First-principles data

Se₂TlY (R-3m, #166); Boltzmann equation in r2SCAN+rVV10; coherence fraction κC/(κP + κC) at 300 K from r2SCAN BTE calculations 4.17 %; lattice thermal conductivity anisotropy ratio κ_max/κ_min at 300 K (BTE, r2SCAN) 1.42; smallest principal value of the lattice thermal conductivity tensor at 300 K from the Boltzmann transport equation with r²SCAN 1.40 W/(m·K); mean fractional phonon linewidth at T = 300 K from r²SCAN Boltzmann transport calculations 3.42 %; average lattice thermal conductivity at 300 K (r2SCAN+rVV10) 1.78 W/(m·K)
Ni₁₅O₂₄Ti₄ (P-3m1, #164), temperature: 300, grain: 1; r2SCAN+U (remark: without scattering by spins); maximum directional κL at 300 K from the r2SCAN+U phonon Boltzmann transport equation 15.80 W/(m·K); average κL at 300 K without isotope scattering (r2SCAN+U, phonon BTE) 15.82 W/(m·K); lattice thermal conductivity along the a axis at 300 K from the Boltzmann transport equation with r2SCAN+U 15.80 W/(m·K); κ_lat,b (300 K, BTE, r²SCAN+U) 15.80 W/(m·K); r²SCAN+U Boltzmann transport lattice thermal conductivity κ_lat along [001] at 300 K 14.74 W/(m·K)
B₂Na₂O₁₀TeY₂ (P2₁/c, #14); r2SCAN+rVV10; formation energy from the elements -2.69 eV/atom
GaO₆Sc₃ (R-3, #148); GLLB-SC; calculated ΔEg (smallest vertical gap minus band gap, GLLB-SC) 0.09 eV